DFT results

| Crystal | Symmetry | Method | Result |
|---|---|---|---|
| Rh2PtSn2 | Cmc21 | r²SCAN | C_abs/V of a small sphere in water (400–700 nm) 15 μm²/μm³; C_abs/V of a small sphere in water (700–1350 nm) 5.0 μm²/μm³ |
| InCrAsO6 | P42nm | r2SCAN+U | per-atom electron population of the occupied As(4s) states 0.7; occupied As 4s band center relative to the valence band maximum -9.93 eV; per-atom electron population of the occupied As(4p) states 1.1; occupied As 4p band center relative to the valence band maximum -6.02 eV; per-atom electron population of the occupied O(2p) states 4.9; occupied O 2p band center relative to the valence band maximum -3.14 eV |
| LaPt4Sn | F-43m | r²SCAN | DOS(E_F) (with SOC) 0.70 per eV per atom |
| RbNiFeF6 | P312 | r2SCAN+U shifted to the HSE06 gap | long-wavelength index of refraction 1.45; high-frequency dielectric constant 2.11; refractive index at a wavelength of 589 nm 1.47; long-wavelength birefringence 0.023; birefringence at 589 nm 0.026; Abbe's number 49 |
| K2YPuSe4 | P2/m | r2SCAN+rVV10 shifted to the HSE06 gap | long-wavelength index of refraction 2.25; high-frequency dielectric constant 5.08; refractive index at a wavelength of 589 nm 2.44; long-wavelength birefringence 0.189; birefringence at 589 nm 0.320; photon energy at which the direct absorption coefficient reaches 1 μm⁻¹ 2.21 eV |
| BaTiP2S8 | P-3 | r2SCAN shifted to the HSE06 gap | refractive index at 589 nm (E ⊥ c) 4.12; refractive index for 589 nm light polarised parallel to the c-axis 3.28 |
| MgZnMnF6 | P-31c | r2SCAN+U | electron band mass 0.53 m₀ |
| Co4RhAl5 | P4/mmm | r²SCAN | Co 3d PDOS at E_F (states/eV/Co atom) 0.37; Rh 4d PDOS at E_F (states/eV/Rh atom) 0.15; Al 3p PDOS at E_F (states/eV/Al atom) 0.10 |